Within r2SCAN, calibrated, FeF₃ (space group Im-3, #204) (element: Fe) is found to have a Mössbauer isomer shift (IS) of iron-57 of 0.59 mm/s.
CsFeSe₂ (space group C2/c, #15) (element: Fe) was studied in r2SCAN+rVV10, calibrated, where its Mössbauer isomer shift (IS) of iron-57 equals 0.24 mm/s.